Calculated properties

Nb2WS4Se2, Sb-on-Se substitution (SbSe) in a sheet, 1 in every 8 substituted by HSE → electronic density of states near the Fermi level (within about 0.4 eV) 0.324 states/eV per atom